Calculated properties

r2SCAN ΔSCF on r2SCAN+rVV10 geometries run on Cl/Si(100)-(2×1) (1 ML, one Cl per dimer atom), O atom (in O2S; bonded to S, and to Si of the surface) of reacted SO2 (inserted into a surface Si-Si bond), 0.85 nm⁻² coverage (remark: its lab check passed, but had no case like this; other products may be lower) finished: binding energy Eb of the oxygen 1s level with respect to the vacuum level of the surface without adsorbates (calibrated to one measured line) = 537.47 eV